First-principles data

crystal	symmetry	functional	R(450 nm) [%]	R(550 nm) [%]	R(633 nm) [%]	R(650 nm) [%]
Zn4PtMg	F-43m, No. 216	r²SCAN	63	59	56	57